DFT results

Q: What does r2SCAN+rVV10 give for Ni_Co in CoIrMo2 (P4/mmm, no. 123) (1 of 8 replaced)?
A: The energy of substitution is -0.2 eV.

Task: estimate the r2SCAN meta-GGA result for ordered Ba0.5Ca0.5Te2 (P4/nbm, no. 125).
Answer: average volume per atom 35 A^3/atom

Q: What does PET-OMat-S (machine-learned potential) give for SnHgCa(10-10) surface (P63mc, no. 186) (d_slab = 16.6 Å)?
A: The surface formation energy is 0.8 J/m².

Task: estimate the MACE-MPA-0 (machine-learned potential) result for HfZnN2 (I-42d, no. 122).
Answer: frequency of the lowest Γ-point optical mode (negative values denote imaginary frequencies) 100.7 cm^-1

Q: What does N12 give for AuVTi2 (Ama2, no. 40)?
A: The N(E) within ~0.4 eV of E_F is 1.082 states/eV per atom.

Task: estimate the HSE06 hybrid DFT result for AlZn2PdY4(10-10) surface (R-3m, no. 166) (d_slab = 4.3 Å).
Answer: N(E) within ~0.2 eV of E_F 0.856 states/eV per atom

Q: What does r2SCAN meta-GGA give for Al2ZnNi3 (P4/mmm, no. 123)?
A: The E_f is -0.5 eV per atom.

Task: estimate the WC result for Zr substituting for La in BaLaAlS4 (P21/m) (1 in 4) (remark: doubtful: the moment doesn't fit the electron count, so bands are partly filled on this k-mesh).
Answer: total spin magnetic moment of the cell 0.556 Bohr magnetons and maximum local spin moment 0.310 Bohr magnetons

Q: What does r2SCAN meta-GGA give for IrTi2Si2(010) surface (C2/m, no. 12) (d_slab = 7.7 Å)?
A: The surface formation energy is 2.4 J/m².

Q: What does HSE06 hybrid DFT give for PtYbGe(010) surface (Pnma, no. 62) (d_slab = 6.5 Å)?
A: The N(E) within ~0.2 eV of E_F is 0.601 states/eV per atom.

Q: What does HISS give for neutral Pt_Ag in AgPt7 (Fm-3m, no. 225) (calculated in a cell of 32 atoms)?
A: The N(E) within ~0.4 eV of E_F is 0.923 states/eV per atom.

Q: What does DFT (PBEsol) give for Ta_Y in CsCl-type AlY (1 of 16 replaced)?
A: The N(E) within ~0.4 eV of E_F is 0.554 states/eV per atom.